First-principles data

Task: estimate the HSE06 on r²SCAN geometries result for V_In at the P core of the perfect 60° dislocation in indium phosphide (InP) (F-43m, No. 216) (Burgers vector 1/2⟨110⟩, line along ⟨110⟩, glide plane (111), core structure: glide set, with a 5/7 ring and a single period, one defect per 16.7 Å of line) (remark: the same calculation in r2SCAN missed its lab check in Si; the core shifts or is rebuilt, so it depends on the defects' spacing; includes the potential of a charged line, which depends on the cell; a neighbour fills the vacancy at the core or in the bulk).
Answer: segregation energy to the dislocation for charge state +1, sign chosen so that positive means attraction 2.01 eV

Q: What does HSE06 on r²SCAN geometries give for W interstitial at the perfect screw dislocation in silicon (Si) (Fd-3m, No. 227) (Burgers vector 1/2⟨110⟩, line along ⟨110⟩, core structure: glide set, reconstructed with a double period, one defect per 15.4 Å of line) (remark: the same calculation in r2SCAN missed its lab check)?
A: The segregation energy to the dislocation for charge state 0, sign chosen so that positive means attraction is 1.01 eV.

Task: estimate the HSE06 on r²SCAN geometries result for O on C's site at the C core of the basal 90° Shockley partial in SiC (P63mc) (4H polytype, Burgers vector 1/3⟨1-100⟩, line along ⟨11-20⟩, glide plane (0001), core structure: glide set, with the single-period reconstruction, one defect per 12.3 Å of line) (remark: the same calculation in r2SCAN missed its lab check in Si; the clean core has a lower form, which was corrected for).
Answer: defect–dislocation binding energy at midgap EF, q = 0 at the core and q = +2 in the bulk, positive for attraction 2.99 eV and segregation energy to the dislocation for charge state 0, sign chosen so that positive means attraction 4.30 eV

Task: estimate the dielectric-dependent r²SCAN hybrid on r²SCAN geometries result for the As vacancy at the Ga core of the Lomer dislocation in gallium arsenide (GaAs) (F-43m, No. 216) (Burgers vector 1/2⟨110⟩, line along ⟨110⟩, glide plane (001), core structure: 5/7 ring, one defect per 16.0 Å of line) (remark: the same calculation in r2SCAN missed its lab check in Si; may be much too strong, as the cell's other dislocations add to the shear; includes the potential of a charged line, which depends on the cell; the crystal between the cell's cores is strongly sheared).
Answer: segregation energy to the dislocation for charge state +1, sign chosen so that positive means attraction 2.33 eV